Calculated properties

Calculations on NbW3Co8 (space group P-4m2) with SevenNet-l3i5 (machine-learned potential) yield a G_Hill of 82.18 GPa, a Young's modulus (Voigt–Reuss–Hill average) of 224.6 GPa, a C11 of 447.2 GPa, a C12 of 175.2 GPa, a C13 of 218.7 GPa and a C33 of 398.7 GPa.

Calculations on CaAuZn₂Ge (space group I4mm, no. 107) with PET-OMat-S (machine-learned potential) yield a G_Hill of 22.40 GPa, a Young's modulus (Voigt–Reuss–Hill average) of 60.43 GPa, a C11 of 88.60 GPa, a C12 of 42.67 GPa, a C13 of 60.78 GPa and a C33 of 107.4 GPa.

Calculations on Tl2TiFCl4 (space group P4/mmm) with SevenNet-l3i5 (machine-learned potential) yield a G_Hill of 8.24 GPa, a Young's modulus (Voigt–Reuss–Hill average) of 21.46 GPa, a C11 of 25.01 GPa, a C12 of 5.97 GPa, a C13 of 12.80 GPa and a C33 of 73.85 GPa.

With SevenNet-0 (machine-learned potential), we obtain for VMn₂Sn (space group P4/mmm, no. 123) a G_Hill of 54.64 GPa, a Young's modulus (Voigt–Reuss–Hill average) of 142.1 GPa, a C11 of 227.5 GPa, a C12 of 122.2 GPa, a C13 of 100.8 GPa and a C33 of 103.2 GPa.

With r²SCAN, we obtain for Pb₃SeTe₂ (space group P-3m1, no. 164) a G_Hill of 27.05 GPa, a Young's modulus (Voigt–Reuss–Hill average) of 67.62 GPa, a ν (Hill average) of 0.250, a vL (polycrystal) of 3.181 km s⁻¹ and a shear sound speed (polycrystalline) of 1.836 km s⁻¹.

With PET-OMat-S (machine-learned potential), we obtain for Ti3Fe2Ag (space group P4/mmm) a G_Hill of 52.19 GPa, a Young's modulus (Voigt–Reuss–Hill average) of 139.3 GPa, a C11 of 252.9 GPa, a C12 of 74.53 GPa, a C13 of 106.7 GPa and a C33 of 184.7 GPa.

Calculations on Fe₂Co₂Ga (space group R-3m, no. 166) with GGA-PBEsol yield a G_Hill of 89.57 GPa, a Young's modulus (Voigt–Reuss–Hill average) of 234.5 GPa, a C11 of 383.1 GPa, a C12 of 140.6 GPa, a C13 of 102.4 GPa and a C33 of 386.2 GPa.

Calculations on Li2ZnGeS4 (space group Aem2) with SevenNet-l3i5+D3(BJ) (machine-learned potential) yield a G_Hill of 18.29 GPa, a Young's modulus (Voigt–Reuss–Hill average) of 48.79 GPa, a highest Gamma-point phonon wavenumber of the calculated cell of 439.9 cm^-1, a ΔE relative to the I-4 configuration of 9.542 meV atom⁻¹, a ν (Hill average) of 0.334 and a vL (polycrystal) of 4.950 km s⁻¹.